First-principles data

a (100)-oriented orthorhombic Hf₅N₁₆Zr₇ surface (Amm2, orthorhombic) was studied in DFT-r2SCAN (remark: may be polar), where its surface energy equals 1.80 J/m2.
trigonal As₂Ga₄Se₃Si₂Te (P3m1, trigonal) was studied in optB88-vdW, where its net magnetic moment equals 0.00 μB/atom.
a (105)-oriented tetragonal CsSb₂Zn₂ surface (I4/mmm, tetragonal) was studied in DFT-r2SCAN, where its work function equals 3.52 eV.
tetragonal As₃SeSn₄ (I4/mmm, tetragonal) (start: r²SCAN) was studied in G₀W₀@r²SCAN, where its lifetime of electrons at 2 eV by G0W0 equals 14.4 fs, its inelastic mean free path of electrons at 2 eV by G0W0 equals 13.6 nm, its lifetime of holes at 2 eV by G0W0 equals 9.1 fs, its inelastic mean free path of holes at 2 eV by G0W0 equals 6.9 nm and its inelastic mean free path of electrons at 5 eV by G0W0 equals 2.4 nm.
Within DFT-HSE06, orthorhombic GaInSSe₂ (Cmc2₁, orthorhombic) is found to have a theoretical band gap of 1.76 eV.
orthorhombic CuGd₂O₆Ti (Pmc2₁, orthorhombic) was studied in HSE06, on the structure from r²SCAN+U, where its electronic permittivity equals 4.19.
Within DFT-HSE06, orthorhombic O₆PbTaTlZr (Aem2, orthorhombic) is found to have an energy above competing phases of 45 meV/atom.
Within DFT-r2SCAN, tetragonal BeMn₂Ni (P4/nmm, tetragonal) (nonmagnetic calculation) is found to have a shear modulus of 97.9 GPa and a Young's modulus of 259 GPa.
Within DFT-r2SCAN, a (120)-oriented tetragonal PdPtSe₂ surface (P4₂/m, tetragonal) is found to have a surface energy of 0.82 J/m2.
Ag2HgSiTe4 (I-4) (temperature: 300, bands: hse06, carriers: electrons, doping: 19) was studied in AMSET without the carriers' screening of phonons (r²SCAN's bands fitted to HSE06's, with spin-orbit coupling), where its Seebeck coefficient with 10¹⁹ electrons per cm³ at 300 K by AMSET equals -70 μV/K, its peak power factor with electrons at 300 K by AMSET equals 3.4 μW/(cm K²), its peak power factor with electrons at 300 K by AMSET along the best axis equals 3.5 μW/(cm K²), its ratio of the best axis's peak power factor with electrons at 300 K by AMSET to the worst axis's at that doping equals 1.1 and its peak figure of merit with electrons at 300 K for an assumed lattice equals 0.09.
Within DFT-r2SCAN, cubic BaPd (Pm-3m, cubic) is found to have a density of 6.98 g/cm³, a cohesive energy of 3.58 eV/atom and a states at Fermi level of 0.055 per eV per atom.
zinc-blende BeTe was studied in HSE06+D3, where its electronic permittivity equals 6.91, its lowest optical vibration at Γ equals 504 cm⁻¹ and its highest vibration at Γ, with the longitudinal shift equals 536 cm⁻¹. Measurements on BeTe (F-43m) find an electronic permittivity of 7 (zinc blende, 298 K, infrared reflection).
orthorhombic HfO₄Sn (Cmmm, orthorhombic) (temperature: 300) was studied in DFT-r2SCAN, where its lattice thermal conductivity in its best direction at 300 K by the Boltzmann equation in r2SCAN equals 46.20 W/(m K), its mean lattice thermal conductivity with one isotope of each element at 300 K by the Boltzmann equation in r2SCAN equals 33.29 W/(m K), its share of the heat-carrying phonons' scattering that is by four-phonon collisions at 300 K by the Boltzmann equation in r2SCAN equals 3.9 %, its free path beyond which half of the heat is carried at 300 K by the Boltzmann equation in r2SCAN equals 74.4 nm, its lattice thermal conductivity along a at 300 K by the Boltzmann equation in r2SCAN equals 25.04 W/(m K) and its lattice thermal conductivity along b at 300 K by the Boltzmann equation in r2SCAN equals 26.81 W/(m K).
cubic BeSe₄Zn₃ (P-43m, cubic) (temperature: 300) was studied in Boltzmann equation in r²SCAN+rVV10, where its mean lattice thermal conductivity at 300 K by the Boltzmann equation in r2SCAN equals 16.45 W/(m K), its lattice thermal conductivity in r2SCAN with dispersion forces at 300 K in the worst direction equals 16.5 W/(m K), its ratio of the best direction's lattice thermal conductivity to the worst's at 300 K by the Boltzmann equation in r2SCAN equals 1.00, its mean width of the phonons, as a share of their frequency, at 300 K by the Boltzmann equation in r2SCAN equals 0.63 % and its share of the lattice thermal conductivity that is tunnelling between modes at 300 K by the Boltzmann equation in r2SCAN equals 0.95 %.
Within DFT-r2SCAN, cubic LuSc₃Se₄ (Pm-3m, cubic) is found to have a shear modulus of 42 GPa and a Young's modulus of 108 GPa.
Within r²SCAN+rVV10, a (11-23)-oriented rhombohedral Al₃BiIn₂Sb₄ surface (R3m, rhombohedral) (remark: may be polar) is found to have a surface energy of 0.72 J/m2.
Within DFT-r2SCAN, orthorhombic As₄CdRb₂Zn₄ (Cmcm, orthorhombic) is found to have a shear modulus of 28 GPa and a Young's modulus of 71 GPa.
Within DFT-r2SCAN, rhombohedral LiPd₂ (R-3m, rhombohedral) (spin-orbit: if heavy) is found to have a resistivity at 300 K of a square wire 8 nm wide in r2SCAN, with any correction for spin-orbit coupling of 8.4 μΩ cm.
Within Meep, on r²SCAN+rVV10, monoclinic Ag₃BrRu₄STe₈ (P2₁, monoclinic) (gap: own, wavelength: 365, period: 100, width: 30, height: 150) is found to have a wire-grid extinction ratio at 365 nm of 43.5 dB and a wire-grid transmittance at 365 nm of 62 %.
orthorhombic O₅SrTi₂ (Pmmn, orthorhombic) was studied in DFT-r2SCAN, where its bulk modulus equals 64 GPa.
tetragonal Cu₂HgSe₄Sn (P-42m, tetragonal) was studied in r²SCAN+rVV10, where its formation energy equals -0.31 eV/atom.
Within DFT-r2SCAN, Ag3Sn (P63/mmc) is found to have a density of 9.74 g/cm³, an energy above competing phases of 24 meV/atom, a cohesive energy of 2.94 eV/atom and a states at Fermi level of 0.26 per eV per atom. When Ag3Sn (Cu3Ti type (oP8), Pmmn) is measured, the density is 9.93 g/cm³.
rhombohedral BeCoCuO₃ (R3m, rhombohedral) was studied in r²SCAN+U, where its bulk modulus equals 208 GPa.
BaSr2GaO4F (I4/mcm) was studied in DFT-HSE06, where its theoretical least direct gap equals 5.86 eV.